Simulation summary

Formula  System  Functional  E_vac − E_CBM [eV]
Sb2S3  2D slab, -1.5% equibiaxial in-plane strain  optB88-vdW  4.31